Calculations on C hopping between interstitial positions in bixbyite scandium oxide (+4 charge state) with DFT-HSE06 yield a three-dimensional migration energy of 1.98 eV. With DFT-HSE06, we obtain for diffusion of the Cl(S)-V(S) complex in bulk 2H-molybdenum disulfide (+1 charge state) (remark: In r2SCAN, at the highest saddle, a mostly empty level lies below the host's valence edge, so the defect may not quite hold this charge there) an E_mig within the (0 0 1) plane of 3.11 eV and an energy of the highest saddle point for an impurity jump of 3.11 eV. With r2SCAN on a learned potential's paths, we obtain for B migration by the interstitial mechanism in Nb2B3 in Cmcm (path: the easiest) an activation barrier for hopping of 2.06 eV. Calculations on C hopping between interstitial positions in β-gallium oxide (neutral) with CCSD(T) embedded in RPA+ (remark: this method missed its lab check) yield a diffusion barrier along [0 1 0] of 1.86 eV. Calculations on Ag vacancy hopping in AgB4O6F in C2 (ion charge: 1, path: the easiest) with r2SCAN on a learned potential's paths yield an activation barrier for hopping of 0.71 eV. Calculations on Al hopping between interstitial positions in bixbyite yttrium oxide (+1 charge state) with DFT-r2SCAN yield a three-dimensional migration energy of 0.91 eV. Calculations on He migration by the interstitial mechanism in YF3 in Pnma (orthorhombic, charge 0) with DFT-HSE06 yield a migration energy barrier along the [0 1 0] direction of 0.51 eV. Calculations on Mg migration by the interstitial mechanism in In2O3 (bixbyite, charge +2) with DFT-HSE06 (remark: this method missed its lab check) yield a three-dimensional diffusion barrier of 1.06 eV. Calculations on N migration by the interstitial mechanism in GaAs (zinc-blende, charge 0, unpaired electrons: 1) with CCSD(T) embedded in RPA+ (remark: The program warned of gap_may_close and lost_moment; The region's orbitals weren't clearly set apart from the rest in both structures, so the two regions may not be alike; The program warned of embedding_orbital_count_uncertain, gap_may_close and lost_moment) yield a three-dimensional diffusion barrier of 1.22 eV. With DFT-r2SCAN, we obtain for Br hopping between interstitial positions in zinc-blende gallium antimonide (+1 charge state) (remark: The final single points moved r2SCAN's barrier by -0.14 eV, so it depends on the k-points, or on which electronic state a run finds; not checked against measurements) a three-dimensional diffusion barrier of 1.20 eV. Calculations on Zr hopping between interstitial positions in zinc-blende boron arsenide (neutral) with RPA+ on HSE06's orbitals (remark: this method missed its lab check) yield a three-dimensional diffusion barrier of 2.34 eV. With DFT-r2SCAN, we obtain for Zr hopping between interstitial positions in rhombohedral lithium tantalate (+4 charge state) (remark: The r2SCAN search in the smaller supercell gave a path whose top lies 0.2 eV above this path's highest saddle in that same cell; In r2SCAN the search met a form with two or more host atoms on other elements' sites, 1.7 eV under the path's top) a three-dimensional migration energy of 4.24 eV.